First-principles data

Ge vacancy near the interface of pseudomorphic Si on Si0.75Ge0.25(001), 2.1 Å from interface 1 on the Si$_{0.75}$Ge$_{0.25}$ side, site with 4 Si neighbors by HSE (remark: one site in one model; a nearby site is lower; a lower state of another sort isn't counted; this method missed its lab check; includes rebonding) → defect level above the Si$_{0.75}$Ge$_{0.25}$ VBM for a change of charge from -1 to -2 with atoms frozen in the initial-state geometry 1.01 eV, reorganization energy in the final charge state, q = -1 → -2 0.38 eV, defect level above the Si$_{0.75}$Ge$_{0.25}$ VBM for a change of charge from -2 to -1 with atoms frozen in the initial-state geometry 0.47 eV, reorganization energy in the final charge state, q = -2 → -1 0.16 eV, ΔQ (-1/-2) 6.3 amu^½ Å